freestanding HfO2 membrane with (100) faces and 4 cation layers, derived from the cubic Fm-3m polymorph, uncovered surfaces by r2SCAN+rVV10 (remark: not checked against measurements; the film left that phase as it relaxed, and what it became depends on the search) → spacing between cation layers 1 and 2 (counted from the surface, mean of both faces) 2.677 Å, spacing between cation layers 2 and 3 (counted from the surface, mean of both faces) 2.680 Å
Pca2_1 ZrO2 (010) slab in vacuum (6 cation layers), polar along c, each face carrying 2 H2O per 27 Å² surface cell by r2SCAN+rVV10 (remark: not checked against measurements) → spacing between cation layers 1 and 2 (counted from the surface, mean of both faces) 2.323 Å, spacing between cation layers 2 and 3 (counted from the surface, mean of both faces) 2.705 Å, spacing between cation layers 3 and 4 (counted from the surface, mean of both faces) 2.349 Å
Pca2_1 Hf0.5Zr0.5O2 (011) slab in vacuum (8 cation layers), polarization along c, Hf and Zr on alternating planes, (1×2) surface cell of 75 Å² with 3 extra F⁻ on the positive side and 3 F on O sites on the negative side by r2SCAN+rVV10 (remark: not checked against measurements) → spacing between cation layers 1 and 2 (counted from the polarization's positive face) 1.484 Å, spacing between cation layers 2 and 3 (counted from the polarization's positive face) 1.901 Å, spacing between cation layers 3 and 4 (counted from the polarization's positive face) 1.710 Å, spacing between cation layers 4 and 5 (counted from the polarization's positive face) 1.764 Å, spacing between cation layers 5 and 6 (counted from the polarization's positive face) 1.768 Å, spacing between cation layers 6 and 7 (counted from the polarization's positive face) 1.825 Å